Relaxed structures from a DFT study of interstitial N at the C core of the basal 90° Shockley partial in SiC (P63mc)

They can include metastable forms and reference structures, such as a clean host or a free molecule. Learned potentials proposed many of the starting structures, and made any amorphous part.

The host after the guest has left (448 C and 448 Si atoms), relaxed in r2SCAN:
896
Lattice="19.5304 -20.1947 -1.4829 17.7455 20.1947 1.5496 0 0 12.3107" pbc="T T T"
C 7.03 -2.977 -0.089
Si 5.351 -2.252 -0.07
C 19.098 -17.97 -0.015
Si 20.897 -17.344 -0.007
C 20.981 -15.45 0.01
C 15.687 -15.425 -0.006
Si 17.46 -14.802 0.004
Si 22.774 -14.825 0.02
C 17.499 -12.909 0.02
C 22.813 -12.919 0.036
Si 15.736 -12.278 0.016
Si 21.04 -12.286 0.032
C 10.43 -10.416 0.017
C 15.737 -10.399 0.029
C 21.052 -10.39 0.044
Si 13.965 -9.784 0.025
Si 19.273 -9.761 0.04
C 8.65 -7.954 -0.001
C 13.945 -7.907 0.035
Si 10.426 -7.366 0.02
Si 15.701 -7.265 0.045
C 10.426 -5.521 0.031
C 31.811 -5.317 0.031
Si 6.943 -4.854 -0.037
Si 28.179 -4.575 0.037
C 33.732 -2.812 0.004
C 28.169 -2.601 0.003
Si 31.965 -2.15 -0.016
Si 26.388 -12.31 0.053
C 26.399 -10.393 0.056
Si 24.619 -9.745 0.054
C 19.252 -7.865 0.052
C 24.616 -7.829 0.065
C 29.973 -7.824 0.053
Si 21.024 -7.231 0.061
Si 26.4 -7.176 0.067
C 15.655 -5.382 0.061
C 20.971 -5.339 0.078
C 26.384 -5.255 0.08
Si 12.162 -4.843 0.052
Si 17.402 -4.732 0.071
Si 22.74 -4.693 0.089
C 12.135 -2.97 0.082
C 17.297 -2.84 0.089
C 22.624 -2.799 0.117
Si 10.386 -2.454 0.091
Si 15.509 -2.226 0.084
Si 20.798 -2.188 0.105
Si 26.226 -2.075 0.129
C 15.308 -0.339 0.096
C 20.581 -0.305 0.123
Si 13.508 0.277 0.108
Si 18.777 0.321 0.105
Si 24.047 0.369 0.188
C 10.062 -0.628 0.325
C 25.841 -0.22 0.296
C 8.62 -0.602 1.041
C 29.619 -0.195 1.306
Si 7.934 -2.425 1.434
Si 31.408 0.386 1.431
Si 18.241 -17.333 1.524
C 18.326 -15.442 1.541
Si 14.832 -14.778 1.535
Si 13.091 -12.274 1.55
Si 7.769 -7.355 1.533
C 7.787 -5.5 1.514
C 4.441 -2.869 1.474
C 30.997 -2.759 1.535
Si 2.716 -2.212 1.476
Si 34.666 -2.186 1.536
Si 29.207 -2.051 1.503
C 2.95 -0.317 1.459
C 34.875 -0.292 1.501
Si 4.798 0.294 1.452
Si 36.677 0.333 1.52
C 4.94 2.182 1.482
C 31.583 2.274 1.504
Si 6.778 2.754 1.506
Si 33.357 2.881 1.522
Si 28.165 3.021 1.526
C 6.819 4.675 1.518
C 28.178 4.869 1.54
Si 29.947 5.45 1.541
C 12.206 9.778 1.55
Si 10.429 10.44 1.544
C 15.8 12.309 1.533
C 21.101 12.284 1.539
Si 17.584 12.931 1.532
Si 22.873 12.888 1.539
Si 12.241 12.975 1.531
C 17.644 14.824 1.516
C 22.914 14.767 1.521
Si 14.097 15.484 1.51
Si 19.435 15.452 1.514
C 19.555 17.35 1.493
Si 17.81 17.995 1.49
C 23.653 -15.466 1.558
Si 20.108 -14.812 1.551
C 14.856 -12.896 1.552
C 20.15 -12.913 1.567
C 25.485 -12.935 1.585
Si 18.383 -12.284 1.563
Si 23.71 -12.29 1.579
C 13.089 -10.408 1.561
C 18.389 -10.395 1.575
C 23.724 -10.385 1.589
Si 11.314 -9.808 1.559
Si 16.614 -9.768 1.572
Si 21.942 -9.753 1.586
Si 27.291 -9.744 1.598
C 11.304 -7.946 1.566
C 16.591 -7.878 1.584
C 21.929 -7.849 1.599
C 27.296 -7.816 1.603
Si 13.061 -7.309 1.576
Si 18.355 -7.245 1.593
Si 23.707 -7.208 1.606
Si 29.079 -7.169 1.591
C 13.035 -5.441 1.593
C 18.3 -5.358 1.61
C 23.667 -5.309 1.623
C 29.092 -5.235 1.578
Si 9.557 -4.94 1.571
Si 14.769 -4.764 1.603
Si 20.059 -4.715 1.62
Si 30.923 -4.66 1.567
Si 25.447 -4.644 1.629
C 9.597 -3.121 1.603
C 14.689 -2.873 1.624
C 19.942 -2.822 1.641
Si 12.919 -2.282 1.622
Si 18.136 -2.205 1.634
C 17.932 -0.319 1.647
Si 16.123 0.306 1.647
C 10.538 2.083 1.609
C 15.941 2.199 1.624
C 21.249 2.229 1.634
C 26.429 2.39 1.635
Si 12.32 2.784 1.613
Si 17.704 2.836 1.622
Si 22.987 2.877 1.638
C 12.244 4.68 1.588
C 17.616 4.725 1.6
C 22.921 4.761 1.605
Si 8.624 5.287 1.559
Si 14.026 5.335 1.59
Si 19.38 5.364 1.599
Si 24.663 5.431 1.593
C 8.635 7.221 1.554
C 13.994 7.241 1.572
C 19.339 7.257 1.579
C 24.643 7.301 1.574
C 29.954 7.319 1.558
Si 12.204 7.865 1.564
Si 17.559 7.879 1.574
Si 22.869 7.894 1.576
Si 28.18 7.921 1.559
C 17.55 9.77 1.556
C 22.856 9.766 1.561
Si 15.776 10.407 1.55
Si 21.089 10.397 1.556
Si 26.398 10.378 1.56
C 25.353 -2.745 1.665
Si 23.489 -2.156 1.661
C 12.73 -0.389 1.656
C 23.22 -0.279 1.712
Si 10.957 0.197 1.695
Si 21.421 0.338 1.668
Si 26.623 0.545 1.879
C 8.71 -0.401 2.523
Si 28.83 0.548 2.809
Si 6.932 -4.856 3.036
C 7.006 -2.98 2.97
Si 5.325 -2.253 3.015
C 5.573 -0.36 3.029
C 32.234 -0.263 2.984
Si 2.058 0.322 2.991
Si 34.031 0.348 3.034
C 2.232 2.214 3.013
C 29.007 2.395 3.044
Si 4.047 2.83 3.021
Si 30.765 2.943 3.05
C 16.892 17.362 3.03
C 19.097 -17.971 3.063
Si 20.893 -17.345 3.072
C 20.98 -15.45 3.089
C 15.687 -15.426 3.071
Si 17.461 -14.803 3.082
Si 22.772 -14.822 3.099
C 17.499 -12.909 3.098
C 22.813 -12.916 3.115
Si 15.736 -12.278 3.094
Si 21.04 -12.285 3.109
Si 26.386 -12.308 3.132
C 10.429 -10.416 3.095
C 15.737 -10.399 3.107
C 21.052 -10.39 3.121
C 26.398 -10.391 3.135
Si 13.964 -9.783 3.104
Si 19.272 -9.761 3.118
Si 24.618 -9.744 3.132
C 8.65 -7.951 3.078
C 13.945 -7.906 3.117
C 19.252 -7.864 3.131
C 24.616 -7.828 3.142
C 29.972 -7.824 3.131
Si 10.422 -7.355 3.106
Si 15.7 -7.264 3.126
Si 21.024 -7.23 3.139
Si 26.4 -7.176 3.145
C 10.418 -5.503 3.121
C 15.652 -5.381 3.144
C 31.812 -5.317 3.109
Si 12.155 -4.832 3.129
Si 28.18 -4.575 3.115
C 33.733 -2.812 3.08
C 28.169 -2.601 3.08
Si 10.368 -2.418 3.132
Si 31.965 -2.15 3.061
C 10.062 -0.548 3.141
C 7.637 2.175 3.078
C 34.202 2.239 3.06
Si 9.529 2.687 3.123
C 9.525 4.626 3.108
C 14.935 4.708 3.134
C 20.276 4.737 3.143
C 25.545 4.832 3.133
C 30.811 4.816 3.075
Si 5.925 5.346 3.052
Si 11.317 5.296 3.12
Si 16.71 5.352 3.134
Si 22.031 5.382 3.14
Si 27.3 5.466 3.09
C 11.309 7.22 3.104
C 16.671 7.25 3.115
C 21.996 7.267 3.118
C 27.295 7.327 3.097
Si 9.53 7.868 3.093
Si 14.884 7.872 3.109
Si 20.219 7.883 3.115
Si 25.52 7.913 3.109
C 9.536 9.791 3.084
C 14.881 9.771 3.092
C 20.207 9.767 3.097
C 25.512 9.773 3.102
Si 13.104 10.416 3.086
Si 18.438 10.403 3.092
Si 23.738 10.385 3.097
C 13.126 12.328 3.072
C 18.458 12.299 3.074
C 23.74 12.258 3.081
Si 14.919 12.944 3.069
Si 20.235 12.919 3.074
C 14.974 14.84 3.052
C 20.291 14.808 3.056
Si 22.072 15.425 3.053
Si 16.776 15.464 3.05
C 20.971 -5.339 3.156
C 26.384 -5.255 3.157
Si 17.399 -4.731 3.152
Si 22.74 -4.692 3.167
C 12.119 -2.955 3.151
C 17.289 -2.839 3.172
C 22.624 -2.799 3.195
Si 15.497 -2.225 3.173
Si 20.798 -2.188 3.184
Si 26.226 -2.075 3.207
C 15.277 -0.339 3.199
C 20.58 -0.304 3.203
Si 13.456 0.273 3.22
Si 18.775 0.321 3.187
C 13.245 2.166 3.167
C 18.607 2.214 3.165
C 23.867 2.26 3.183
Si 15.021 2.816 3.159
Si 20.358 2.851 3.167
Si 25.569 2.971 3.171
Si 24.048 0.37 3.265
C 25.842 -0.22 3.374
Si 7.326 0.303 3.458
C 29.62 -0.195 4.383
Si 7.821 -2.395 4.535
C 2.869 -0.319 4.539
Si 4.661 0.298 4.54
Si 31.409 0.385 4.509
C 17.995 19.891 4.54
Si 18.241 -17.334 4.604
C 23.648 -15.459 4.641
C 18.326 -15.442 4.619
Si 14.832 -14.778 4.612
Si 20.108 -14.812 4.63
C 14.856 -12.895 4.63
C 20.151 -12.913 4.645
Si 13.091 -12.273 4.627
Si 18.383 -12.284 4.64
C 13.088 -10.407 4.639
Si 11.313 -9.806 4.636
Si 16.615 -9.767 4.65
C 11.303 -7.944 4.643
Si 7.77 -7.345 4.61
C 7.78 -5.484 4.592
Si 9.536 -4.879 4.644
Si 30.924 -4.66 4.645
C 4.423 -2.884 4.553
C 30.998 -2.759 4.613
Si 2.696 -2.218 4.555
Si 34.665 -2.186 4.614
Si 29.208 -2.051 4.58
C 34.873 -0.293 4.579
Si 36.674 0.332 4.599
C 4.909 2.197 4.567
C 31.584 2.274 4.581
Si 6.744 2.845 4.593
Si 33.358 2.881 4.6
Si 28.165 3.021 4.603
C 6.8 4.728 4.608
C 28.178 4.869 4.618
Si 8.621 5.295 4.638
Si 29.947 5.45 4.618
C 8.635 7.226 4.632
C 13.989 7.236 4.649
C 29.954 7.319 4.636
Si 12.202 7.863 4.642
Si 28.18 7.921 4.637
C 12.205 9.777 4.627
C 17.549 9.769 4.634
C 22.856 9.767 4.639
Si 10.429 10.439 4.622
Si 15.775 10.406 4.628
Si 21.088 10.396 4.634
Si 26.398 10.38 4.639
C 15.799 12.308 4.611
C 21.099 12.282 4.616
Si 17.583 12.93 4.61
Si 22.871 12.886 4.616
Si 12.241 12.974 4.608
C 17.642 14.823 4.592
C 22.906 14.762 4.598
Si 14.098 15.484 4.587
Si 19.432 15.451 4.59
C 19.549 17.348 4.567
Si 17.805 17.995 4.564
C 25.482 -12.925 4.671
Si 23.707 -12.286 4.66
C 18.389 -10.395 4.653
C 23.723 -10.383 4.668
Si 21.941 -9.752 4.664
Si 27.291 -9.744 4.676
C 16.591 -7.878 4.663
C 21.929 -7.849 4.676
C 27.296 -7.816 4.681
Si 13.057 -7.301 4.655
Si 18.355 -7.244 4.671
Si 23.708 -7.208 4.684
Si 29.079 -7.169 4.669
C 13.024 -5.428 4.673
C 18.3 -5.357 4.689
C 23.667 -5.309 4.701
C 29.093 -5.235 4.656
Si 14.757 -4.756 4.683
Si 20.058 -4.714 4.698
Si 25.447 -4.644 4.706
C 9.545 -3.006 4.669
C 14.655 -2.862 4.705
C 19.94 -2.822 4.72
C 25.353 -2.745 4.743
Si 12.867 -2.269 4.707
Si 18.133 -2.203 4.714
Si 23.49 -2.156 4.739
C 17.926 -0.318 4.727
Si 16.113 0.306 4.73
Si 21.422 0.338 4.746
C 10.473 2.081 4.69
C 15.939 2.199 4.702
C 21.25 2.229 4.711
C 26.43 2.39 4.713
Si 12.287 2.759 4.692
Si 17.702 2.836 4.7
Si 22.988 2.877 4.715
C 12.228 4.665 4.666
C 17.614 4.724 4.677
C 22.921 4.761 4.683
Si 14.015 5.326 4.667
Si 19.379 5.364 4.677
Si 24.663 5.431 4.67
C 19.339 7.257 4.656
C 24.643 7.301 4.652
Si 17.557 7.878 4.651
Si 22.869 7.894 4.654
C 12.528 -0.391 4.753
C 23.221 -0.278 4.79
Si 10.617 0.177 4.796
Si 26.624 0.545 4.956
Si 7.258 0.273 5.856
Si 28.831 0.548 5.886
C 19.095 -17.971 6.145
C 15.687 -15.426 6.149
Si 6.921 -4.868 6.125
C 6.974 -3.009 6.084
Si 5.296 -2.261 6.094
Si 31.966 -2.15 6.139
C 5.477 -0.364 6.065
C 32.234 -0.264 6.063
Si 2.036 0.322 6.087
Si 34.032 0.348 6.113
C 2.223 2.214 6.098
C 7.631 2.163 6.119
C 34.202 2.238 6.138
C 29.007 2.395 6.121
Si 4.034 2.838 6.106
Si 30.766 2.943 6.127
Si 5.917 5.361 6.146
C 13.125 12.328 6.149
Si 14.918 12.943 6.147
C 14.974 14.84 6.13
C 20.283 14.804 6.134
Si 22.063 15.416 6.132
Si 16.776 15.464 6.128
C 16.891 17.362 6.108
Si 20.891 -17.344 6.156
C 20.979 -15.45 6.17
Si 17.461 -14.803 6.159
Si 22.77 -14.821 6.181
C 17.499 -12.909 6.176
C 22.812 -12.916 6.195
Si 15.736 -12.278 6.172
Si 21.039 -12.285 6.188
Si 26.386 -12.306 6.214
C 10.428 -10.415 6.172
C 15.736 -10.399 6.184
C 21.051 -10.389 6.199
C 26.399 -10.39 6.214
Si 13.964 -9.781 6.181
Si 19.273 -9.76 6.195
Si 24.618 -9.744 6.21
C 8.648 -7.948 6.154
C 13.944 -7.903 6.192
C 19.253 -7.864 6.208
C 24.616 -7.828 6.22
C 29.972 -7.824 6.209
Si 10.417 -7.345 6.173
Si 15.699 -7.261 6.202
Si 21.024 -7.23 6.217
Si 26.4 -7.176 6.223
C 10.404 -5.487 6.183
C 15.649 -5.378 6.219
C 20.972 -5.339 6.234
C 26.385 -5.255 6.235
C 31.812 -5.317 6.187
Si 12.138 -4.815 6.209
Si 17.396 -4.729 6.228
Si 22.74 -4.692 6.244
Si 28.18 -4.575 6.193
C 12.075 -2.93 6.24
C 17.279 -2.836 6.247
C 33.734 -2.812 6.159
C 28.17 -2.601 6.158
Si 15.481 -2.221 6.246
C 13.231 2.162 6.238
C 18.607 2.214 6.242
Si 9.51 2.689 6.208
Si 15.011 2.812 6.233
Si 20.358 2.851 6.245
Si 25.57 2.971 6.249
C 9.518 4.627 6.19
C 14.931 4.705 6.211
C 20.276 4.737 6.22
C 25.545 4.832 6.21
C 30.811 4.816 6.153
Si 11.313 5.293 6.198
Si 16.707 5.35 6.211
Si 22.031 5.382 6.217
Si 27.3 5.466 6.167
C 11.308 7.218 6.182
C 16.669 7.249 6.192
C 21.995 7.267 6.196
C 27.294 7.327 6.174
Si 9.529 7.868 6.172
Si 14.882 7.87 6.186
Si 20.219 7.882 6.192
Si 25.52 7.913 6.187
C 9.536 9.791 6.162
C 14.881 9.77 6.169
C 20.206 9.766 6.175
C 25.511 9.774 6.179
Si 13.104 10.415 6.164
Si 18.437 10.402 6.17
Si 23.739 10.387 6.175
C 18.455 12.297 6.152
C 23.741 12.261 6.159
Si 20.231 12.916 6.151
C 22.625 -2.799 6.272
Si 10.31 -2.382 6.256
Si 20.798 -2.187 6.261
Si 26.227 -2.075 6.285
C 15.236 -0.337 6.262
C 20.581 -0.304 6.279
Si 13.39 0.268 6.285
Si 18.775 0.322 6.262
Si 24.049 0.37 6.343
C 23.867 2.26 6.261
C 9.834 -0.553 6.49
C 25.843 -0.22 6.451
C 8.259 -0.552 7.165
C 29.62 -0.195 7.461
C 4.417 -2.885 7.638
Si 7.875 -2.386 7.573
Si 2.696 -2.215 7.64
C 2.885 -0.317 7.625
Si 4.692 0.301 7.608
Si 31.409 0.385 7.587
C 4.913 2.194 7.64
Si 17.801 17.994 7.646
C 17.982 19.89 7.629
Si 18.239 -17.333 7.683
C 23.651 -15.466 7.72
C 18.325 -15.441 7.698
Si 14.831 -14.778 7.69
Si 20.107 -14.811 7.709
C 14.856 -12.895 7.707
C 20.149 -12.912 7.723
C 25.485 -12.936 7.749
Si 13.09 -12.273 7.704
Si 18.382 -12.284 7.718
Si 23.71 -12.29 7.738
C 13.087 -10.406 7.715
C 18.389 -10.395 7.73
C 23.724 -10.385 7.746
Si 11.312 -9.804 7.71
Si 16.614 -9.767 7.726
Si 21.942 -9.753 7.742
C 11.301 -7.94 7.712
C 16.591 -7.878 7.738
Si 7.768 -7.352 7.69
Si 13.055 -7.299 7.729
Si 18.355 -7.244 7.748
Si 29.08 -7.169 7.747
C 7.781 -5.497 7.672
C 13.02 -5.425 7.745
C 29.093 -5.235 7.734
Si 9.54 -4.907 7.73
Si 30.924 -4.66 7.723
C 30.998 -2.759 7.691
Si 34.665 -2.186 7.695
Si 29.208 -2.051 7.658
C 34.871 -0.293 7.662
Si 36.671 0.332 7.686
C 31.584 2.274 7.659
Si 6.754 2.799 7.651
Si 33.358 2.881 7.678
Si 28.165 3.02 7.681
C 6.805 4.702 7.683
C 12.232 4.669 7.743
C 28.178 4.869 7.695
Si 8.619 5.292 7.719
Si 14.017 5.328 7.745
Si 24.664 5.431 7.748
Si 29.947 5.45 7.696
C 8.634 7.224 7.711
C 13.99 7.237 7.727
C 19.338 7.257 7.734
C 24.643 7.301 7.729
C 29.953 7.319 7.713
Si 12.202 7.863 7.719
Si 17.557 7.877 7.728
Si 22.869 7.895 7.731
Si 28.179 7.921 7.714
C 12.205 9.777 7.705
C 17.549 9.769 7.711
C 22.856 9.767 7.716
Si 10.429 10.439 7.7
Si 15.775 10.405 7.705
Si 21.087 10.394 7.711
Si 26.398 10.382 7.716
C 15.798 12.308 7.688
C 21.096 12.279 7.694
Si 17.582 12.93 7.688
Si 22.867 12.881 7.694
Si 12.241 12.974 7.686
C 17.64 14.822 7.671
C 22.897 14.753 7.676
Si 19.429 15.449 7.67
Si 14.098 15.484 7.665
C 19.544 17.346 7.651
Si 27.291 -9.743 7.755
C 21.929 -7.85 7.754
C 27.296 -7.816 7.759
Si 23.708 -7.208 7.761
C 18.3 -5.357 7.764
C 23.668 -5.309 7.778
Si 14.755 -4.755 7.758
Si 20.058 -4.714 7.774
Si 25.447 -4.644 7.784
C 9.553 -3.072 7.772
C 14.652 -2.862 7.781
C 19.939 -2.821 7.795
C 25.354 -2.745 7.82
Si 12.865 -2.264 7.789
Si 18.131 -2.202 7.786
Si 23.491 -2.156 7.816
C 17.92 -0.317 7.795
Si 16.102 0.306 7.793
Si 21.424 0.339 7.822
C 10.494 2.088 7.774
C 15.936 2.199 7.774
C 21.251 2.23 7.788
C 26.43 2.39 7.79
Si 12.294 2.765 7.771
Si 17.7 2.835 7.774
Si 22.988 2.877 7.793
C 17.614 4.724 7.754
C 22.921 4.761 7.76
Si 19.378 5.364 7.754
C 12.553 -0.383 7.856
C 23.223 -0.278 7.867
Si 10.672 0.189 7.952
Si 26.624 0.545 8.034
Si 7.476 0.218 8.911
Si 28.831 0.548 8.963
C 7.015 -2.972 9.144
C 5.607 -0.357 9.086
C 32.233 -0.263 9.142
C 19.098 -17.969 9.222
Si 20.895 -17.344 9.233
C 15.686 -15.425 9.227
C 20.979 -15.45 9.247
Si 17.46 -14.802 9.237
Si 15.736 -12.278 9.249
C 10.429 -10.416 9.248
C 8.649 -7.953 9.233
Si 6.936 -4.849 9.195
C 33.733 -2.812 9.238
C 28.169 -2.601 9.236
Si 5.33 -2.253 9.155
Si 31.965 -2.15 9.218
Si 2.057 0.322 9.169
Si 34.03 0.348 9.194
C 7.677 2.112 9.158
C 2.231 2.215 9.178
C 34.201 2.239 9.217
C 29.007 2.395 9.199
Si 4.045 2.832 9.182
Si 30.765 2.943 9.205
C 30.811 4.816 9.23
Si 5.924 5.344 9.221
Si 27.3 5.466 9.245
Si 9.53 7.867 9.25
C 9.537 9.79 9.24
C 14.881 9.771 9.247
Si 13.104 10.416 9.241
Si 18.437 10.402 9.247
C 13.126 12.328 9.227
C 18.455 12.297 9.23
C 23.739 12.258 9.237
Si 14.918 12.943 9.224
Si 20.231 12.915 9.229
C 14.974 14.84 9.208
C 20.283 14.803 9.213
Si 22.062 15.417 9.211
Si 16.775 15.464 9.208
C 16.89 17.362 9.19
Si 22.772 -14.825 9.258
C 17.498 -12.909 9.253
C 22.812 -12.919 9.272
Si 21.04 -12.285 9.266
Si 26.388 -12.31 9.29
C 15.737 -10.399 9.261
C 21.052 -10.39 9.277
C 26.4 -10.393 9.291
Si 13.964 -9.782 9.257
Si 19.273 -9.761 9.273
Si 24.619 -9.745 9.288
C 13.944 -7.905 9.265
C 19.253 -7.865 9.285
C 24.616 -7.829 9.298
C 29.973 -7.824 9.286
Si 10.422 -7.357 9.253
Si 15.7 -7.263 9.277
Si 21.024 -7.231 9.294
Si 26.4 -7.175 9.3
C 10.415 -5.508 9.265
C 15.651 -5.379 9.293
C 20.972 -5.339 9.31
C 26.384 -5.255 9.313
C 31.812 -5.317 9.265
Si 12.144 -4.824 9.288
Si 17.398 -4.73 9.303
Si 22.741 -4.692 9.322
Si 28.18 -4.574 9.27
C 12.09 -2.94 9.322
C 17.286 -2.837 9.321
C 22.625 -2.799 9.349
Si 10.325 -2.409 9.34
Si 15.492 -2.222 9.319
Si 20.799 -2.187 9.336
C 15.263 -0.337 9.338
Si 18.778 0.322 9.333
C 13.245 2.166 9.315
C 18.607 2.214 9.316
C 23.867 2.26 9.339
Si 9.542 2.691 9.284
Si 15.02 2.816 9.31
Si 20.358 2.851 9.321
Si 25.569 2.971 9.327
C 9.526 4.626 9.269
C 14.935 4.708 9.288
C 20.276 4.737 9.297
C 25.545 4.832 9.288
Si 11.318 5.295 9.277
Si 16.709 5.352 9.288
Si 22.031 5.382 9.294
C 11.309 7.22 9.26
C 16.671 7.25 9.27
C 21.996 7.268 9.273
C 27.294 7.326 9.252
Si 14.884 7.871 9.263
Si 20.219 7.882 9.27
Si 25.52 7.913 9.264
C 20.206 9.766 9.253
C 25.511 9.774 9.256
Si 23.738 10.385 9.253
Si 26.227 -2.075 9.362
C 20.582 -0.304 9.353
Si 13.433 0.272 9.364
Si 24.049 0.37 9.42
C 25.842 -0.22 9.53
C 9.902 -0.576 9.61
C 8.32 -0.553 10.334
C 29.618 -0.195 10.539
C 7.784 -5.495 10.746
C 4.445 -2.871 10.71
Si 7.906 -2.388 10.664
Si 2.717 -2.213 10.713
Si 29.207 -2.051 10.736
C 2.945 -0.318 10.694
C 34.874 -0.292 10.739
Si 4.784 0.292 10.669
Si 31.407 0.386 10.665
C 4.941 2.183 10.712
C 31.583 2.274 10.737
Si 6.781 2.764 10.718
C 17.642 14.823 10.75
Si 14.097 15.484 10.744
Si 19.432 15.45 10.749
C 19.548 17.348 10.733
Si 17.804 17.995 10.728
C 17.995 19.891 10.712
Si 18.239 -17.332 10.759
C 23.656 -15.472 10.793
C 18.325 -15.441 10.775
Si 14.831 -14.778 10.768
Si 20.107 -14.811 10.785
C 14.856 -12.896 10.785
C 20.149 -12.912 10.8
C 25.487 -12.944 10.821
Si 13.091 -12.274 10.782
Si 18.382 -12.283 10.796
Si 23.712 -12.293 10.813
C 13.089 -10.409 10.793
C 18.389 -10.395 10.808
C 23.725 -10.387 10.823
Si 11.314 -9.81 10.789
Si 16.614 -9.768 10.804
Si 21.943 -9.754 10.819
Si 27.292 -9.744 10.832
C 11.306 -7.95 10.791
C 16.591 -7.879 10.815
C 21.929 -7.85 10.831
C 27.296 -7.816 10.836
Si 7.769 -7.352 10.766
Si 13.06 -7.307 10.805
Si 18.355 -7.245 10.825
Si 23.708 -7.208 10.839
Si 29.08 -7.169 10.824
C 13.031 -5.437 10.819
C 18.301 -5.358 10.84
C 29.092 -5.235 10.811
Si 9.55 -4.926 10.807
Si 14.763 -4.76 10.834
Si 30.923 -4.66 10.8
C 30.997 -2.759 10.769
Si 34.666 -2.186 10.772
Si 36.677 0.333 10.763
Si 12.311 2.767 10.848
Si 33.356 2.882 10.756
Si 28.165 3.021 10.758
C 6.821 4.675 10.752
C 12.239 4.671 10.821
C 17.616 4.726 10.832
C 22.921 4.761 10.838
C 28.178 4.869 10.773
Si 8.627 5.288 10.796
Si 14.022 5.331 10.822
Si 19.38 5.365 10.831
Si 24.663 5.431 10.825
Si 29.947 5.45 10.773
C 8.635 7.221 10.789
C 13.992 7.239 10.805
C 19.34 7.257 10.812
C 24.643 7.301 10.807
C 29.954 7.319 10.79
Si 12.204 7.865 10.797
Si 17.559 7.879 10.806
Si 22.869 7.894 10.809
Si 28.18 7.921 10.791
C 12.206 9.778 10.782
C 17.55 9.77 10.789
C 22.856 9.766 10.794
Si 10.429 10.439 10.778
Si 15.776 10.407 10.783
Si 21.088 10.396 10.789
Si 26.398 10.379 10.794
C 15.799 12.309 10.766
C 21.1 12.283 10.771
Si 17.583 12.93 10.766
Si 22.872 12.887 10.772
Si 12.241 12.975 10.764
C 22.91 14.764 10.754
C 23.667 -5.309 10.856
Si 20.059 -4.715 10.851
Si 25.447 -4.644 10.862
C 9.574 -3.096 10.854
C 14.674 -2.867 10.855
C 19.943 -2.822 10.871
C 25.353 -2.745 10.898
Si 12.895 -2.273 10.863
Si 18.138 -2.204 10.862
Si 23.49 -2.156 10.894
C 12.618 -0.386 10.927
C 17.938 -0.318 10.869
C 23.22 -0.279 10.944
Si 16.132 0.307 10.864
Si 21.421 0.338 10.899
C 10.518 2.075 10.854
C 15.945 2.2 10.851
C 21.249 2.229 10.866
C 26.429 2.39 10.868
Si 17.705 2.837 10.851
Si 22.987 2.877 10.87
Si 10.757 0.166 11.034
Si 26.623 0.545 11.112
Si 28.83 0.548 12.042
Si 7.559 0.22 12.057
C 5.677 -0.36 12.195
C 32.232 -0.263 12.218
Si 2.083 0.321 12.236
C 2.24 2.213 12.249
Si 34.029 0.349 12.269
C 7.702 2.107 12.258
C 34.2 2.239 12.294
C 29.006 2.395 12.277
Si 4.057 2.824 12.256
Si 30.765 2.943 12.283
C 9.533 4.627 12.345
C 30.81 4.816 12.308
Si 5.931 5.331 12.292
Si 27.3 5.466 12.322
C 11.311 7.222 12.337
C 16.672 7.252 12.348
C 27.295 7.327 12.329
Si 9.53 7.867 12.327
Si 14.885 7.873 12.341
Si 20.22 7.883 12.348
Si 25.519 7.912 12.342
C 9.537 9.79 12.317
C 14.882 9.772 12.325
C 20.207 9.767 12.331
C 25.511 9.772 12.334
Si 13.104 10.416 12.319
Si 18.438 10.403 12.325
Si 23.738 10.386 12.33
C 13.126 12.328 12.305
C 18.458 12.299 12.307
C 23.74 12.259 12.314
Si 14.919 12.944 12.302
Si 20.235 12.919 12.307
C 14.974 14.84 12.286
C 20.291 14.808 12.29
Si 22.074 15.425 12.287
Si 16.776 15.464 12.285
C 16.891 17.362 12.268
C 13.262 2.17 12.392
C 18.607 2.214 12.397
C 23.866 2.26 12.416
Si 9.566 2.693 12.36
Si 15.03 2.821 12.387
Si 20.358 2.851 12.4
Si 25.569 2.971 12.404
C 14.94 4.712 12.366
C 20.276 4.737 12.375
C 25.545 4.832 12.366
Si 11.323 5.299 12.353
Si 16.713 5.354 12.366
Si 22.031 5.381 12.373
C 21.996 7.267 12.351
C 18.011 19.891 13.781
